First-principles data

AgRh3Ni3Pt2 (Cm) | MS-B86bl (remark: doubtful: it includes the strain energy of another functional's geometry) | ΔH_mix relative to AgRh3Pt5 (Fmm2) and AgRh3Ni5 (Fmm2) -24.57 meV/atom